First-principles data

Task: estimate the r2SCAN+rVV10 result for MnCuLaCaO$_6$ (Pc).
Answer: average volume per atom 11 Å³ per atom

Task: estimate the r²SCAN result for SnSc$_2$O$_5$ (C2/m) (non-spin-polarized).
Answer: average volume per atom 12 Å³ per atom

Q: What does r²SCAN give for In$_9$B (Pmmn)?
A: The average volume per atom is 25 Å³ per atom.

Q: What does r²SCAN give for Zr$_3$ScN$_5$ (P$\bar{1}$)?
A: The average volume per atom is 13 Å³ per atom.

Task: estimate the r²SCAN result for YRhZnSi (Pnnm).
Answer: average volume per atom 18 Å³ per atom

Task: estimate the r²SCAN result for MnSr$_2$O$_3$ (Pmn2$_1$).
Answer: average volume per atom 16 Å³ per atom

Q: What does r2SCAN+U give for Cu$_5$Nd$_4$O$_{11}$ (C2/m)?
A: The average volume per atom is 13 Å³ per atom.

Task: estimate the r²SCAN result for Mn$_3$CuLiSe$_4$ (P$\bar{4}$2m).
Answer: average volume per atom 22 Å³ per atom

Task: estimate the r2SCAN+U result for IrNi$_2$O$_5$ (Cc).
Answer: average volume per atom 10 Å³ per atom

Task: estimate the r2SCAN+rVV10 result for CuTl$_2$NaSiTe$_4$ (Ima2).
Answer: average volume per atom 31 Å³ per atom

Q: What does r2SCAN+rVV10 give for As$_2$TeS$_2$ (C2)?
A: The average volume per atom is 26 Å³ per atom.

Q: What does r²SCAN give for VCaO$_3$ (P2$_1$/m)?
A: The average volume per atom is 15 Å³ per atom.

Task: estimate the r²SCAN result for Sn$_5$CoLi$_2$ (I$\bar{4}$2d).
Answer: average volume per atom 25 Å³ per atom

Task: estimate the r²SCAN result for HfGaAuO$_3$ (P$\bar{1}$).
Answer: average volume per atom 13 Å³ per atom

Task: estimate the r²SCAN result for SrNiAg (P21/m).
Answer: average volume per atom 25 Å³ per atom

Q: What does r²SCAN give for Sr2La2O5 (C2/m)?
A: The average volume per atom is 18 Å³ per atom.

Q: What does r2SCAN+rVV10 give for CrAlGeSe$_5$ (P$\bar{1}$)?
A: The average volume per atom is 26 Å³ per atom.

Q: What does r²SCAN give for Ru$_3$Mn (Pmmn)?
A: The average volume per atom is 13 Å³ per atom.

Task: estimate the r²SCAN result for AuCu$_2$Ge (P4/mmm).
Answer: average volume per atom 14 Å³ per atom

Q: What does r2SCAN+U give for SrMnC$_2$O$_6$ (P$\bar{3}$1c)?
A: The average volume per atom is 12 Å³ per atom.

Task: estimate the r²SCAN result for CrRhSn2 (Amm2).
Answer: average volume per atom 19 Å³ per atom

Task: estimate the r²SCAN result for PtPdNi$_6$ (Fm$\bar{3}$m).
Answer: average volume per atom 12 Å³ per atom

Q: What does r2SCAN+rVV10 give for P$_2$N$_3$Se (Cmc2$_1$) (non-spin-polarized)?
A: The average volume per atom is 14 Å³ per atom.

Task: estimate the r²SCAN result for TmB12C2 (Imma).
Answer: average volume per atom 7 Å³ per atom